First-principles data

| crystal | space group | case | functional | result |
|---|---|---|---|---|
| VWN | P4/nmm | on the lattice of ZrWN | PBEsol | resistivity times mean free path, ρλ (along c) 673.1 10⁻¹⁶ Ω m² |
| rhombohedral TaS₂ (tantalum disulfide) | #166 | - | PBE+D3(BJ) | resistivity times mean free path, ρλ (along c) 90.44 10⁻¹⁶ Ω m²; energy relative to the trigonal prismatic (2H) structure 29.19 meV/atom |
| hcp cadmium | - | - | LDA | resistivity times mean free path, ρλ (along c) 9.213 10⁻¹⁶ Ω m² |
| hcp Ag | P63/mmc | started as hcp | PBEsol | resistivity times mean free path, ρλ (along c) 8.664 10⁻¹⁶ Ω m²; energy relative to the P63/mmc structure 1.56 meV/atom |
| HfPdTe4 | P-3m1 | - | rev-vdW-DF2 | resistivity times mean free path, ρλ (along c) 59.84 10⁻¹⁶ Ω m² |
| tetragonal zirconium dihydride | - | P = 8 GPa | PBEsol | resistivity times mean free path, ρλ (along c) 17.89 10⁻¹⁶ Ω m² |
| Al3Pd2 | P-3m1 | on the lattice of Al3Ni2 | PBEsol | resistivity times mean free path, ρλ (along c) 17.44 10⁻¹⁶ Ω m² |
| trigonal Mo₂TiCN₂ | #164 | - | PBEsol | resistivity times mean free path, ρλ (along c) 13.77 10⁻¹⁶ Ω m² |